Compound & Space group & Theory & Result \\
\hline
LaTiP2O8 & #5 & r2SCAN+U & nearest neighbours (P–O) 1.52 Å; nearest neighbours (Ti–O) 1.93 Å; nearest neighbours (La–O) 2.48 Å \\
Y2LiCsS4 & #63 & r2SCAN+rVV10 & nearest neighbours (Li–S) 2.35 Å; nearest neighbours (Y–S) 2.71 Å; nearest neighbours (Cs–S) 3.36 Å \\
Cr22WC6 & #225 & r2SCAN & nearest neighbours (Cr–C) 2.13 Å; nearest neighbours (Cr–Cr) 2.38 Å; nearest neighbours (W–Cr) 2.60 Å \\
Pt4Ca5Li4 & #87 & r2SCAN & nearest neighbours (Li–Pt) 2.67 Å; nearest neighbours (Ca–Pt) 2.96 Å \\
NiIr2Pt & P4mm & r2SCAN & nearest neighbours (Ni–Ir) 2.58 Å; nearest neighbours (Ni–Pt) 2.63 Å; nearest neighbours (Ir–Ir) 2.67 Å \\
C30H39N3O7 & P1 & r2SCAN+rVV10 & nearest neighbours (H–N) 1.02 Å; nearest neighbours (C–H) 1.08 Å; nearest neighbours (C–O) 1.21 Å; nearest neighbours (C–N) 1.34 Å; nearest neighbours (C–C) 1.39 Å \\
C2H8Cl3MnN & #14 & r2SCAN+rVV10 & nearest neighbours (N–H) 1.03 Å; nearest neighbours (H–C) 1.08 Å; nearest neighbours (H–Cl) 2.35 Å; nearest neighbours (Mn–Cl) 2.48 Å \\
TaSi & #198 & r2SCAN & nearest neighbours (Ta–Si) 2.54 Å \\
CuRh2Sb & #139 & r2SCAN & nearest neighbours (Rh–Cu) 2.68 Å; nearest neighbours (Rh–Sb) 2.68 Å \\
Hf2ZrNi4Sb4 & I-42m & r2SCAN & nearest neighbours (Ni–Sb) 2.57 Å; nearest neighbours (Zr–Ni) 2.57 Å; nearest neighbours (Hf–Ni) 2.58 Å \\
La2Cu3ZnGe4 & P-4m2 & r2SCAN & nearest neighbours (Cu–Ge) 2.43 Å; nearest neighbours (Zn–Ge) 2.54 Å; nearest neighbours (La–Ge) 3.23 Å \\
ZrUS3 & #62 & r2SCAN & nearest neighbours (Zr–S) 2.62 Å; nearest neighbours (U–S) 2.76 Å \\
K8OI3Br3 & R-3m & r2SCAN+rVV10 & nearest neighbours (K–O) 2.64 Å; nearest neighbours (K–Br) 3.25 Å; nearest neighbours (K–I) 3.43 Å \\
Ac2RbI7 & #65 & r2SCAN+rVV10 & nearest neighbours (Ac–I) 3.23 Å; nearest neighbours (Rb–I) 4.32 Å \\
NbSb2 & I4/mcm & r2SCAN & nearest neighbours (Sb–Sb) 2.88 Å; nearest neighbours (Nb–Sb) 2.95 Å \\
MgHf4Zn5 & P4/mmm & r2SCAN & nearest neighbours (Hf–Zn) 2.82 Å; nearest neighbours (Mg–Zn) 2.83 Å \\